Computed values

Within the study of adsorption in HSE06+D4 (starting from r2SCAN+rVV10's structures), the ordered ZnSn0.5Si0.5N2 (010) surface [Pmn21] (slab: large) is found to have a ΔE_ads of O (HSE06-D4) of 2.61 eV, a ΔE_ads of S (HSE06-D4) of 0.02 eV and an oxygen adsorption energy minus sulfur adsorption energy using HSE06 with the D4 dispersion correction of 2.59 eV.
the Sr3AlN3 (11-1) surface [P21/c] was studied in the study of adsorption in HSE06+D4 (starting from r2SCAN+rVV10's structures), where its ΔE_ads of O (HSE06-D4) equals -0.06 eV, its ΔE_ads of S (HSE06-D4) equals -2.73 eV and its oxygen adsorption energy minus sulfur adsorption energy using HSE06 with the D4 dispersion correction equals 2.67 eV.